Calculations on Rh₂IrGa₄ in Cmmm, no. 65 with r2SCAN yield a ΔH_f of -0.57 eV per atom.

Calculations on Y₄Sb₂PTe in P2/m, no. 10 with r2SCAN+rVV10 yield a ΔH_f of -1.56 eV per atom.